First-principles data

With LDA, we obtain for La2AlGaO6 (space group R-3, No. 148) (remark: doubtful: it includes the strain energy of another functional's geometry) a mixing enthalpy with respect to R-3c LaAlO3 and R-3c LaGaO3 of 3.831 meV per atom.